Simulation summary

monoclinic Ag3SiF7 in Cm
functional: r2SCAN meta-GGA
remark: doubtful: it includes the strain energy of another functional's geometry
ΔHf: -2.2 eV atom⁻¹

orthorhombic ordered In0.25Ga0.75P0.75As0.25 in Amm2
functional: r2SCAN meta-GGA
cell volume per atom: 22 A^3/atom

rhombohedral CaAgSI in R-3m
functional: r²SCAN+D3(BJ)
softest optical mode frequency at q = 0 (negative if unstable): 33.29 cm-1

Hf2Zr2O in P-3m1
functional: SevenNet-l3i5 (machine-learned potential)
remark: doubtful: the cell is unstable against strain in DFT
incompressibility: 151 GPa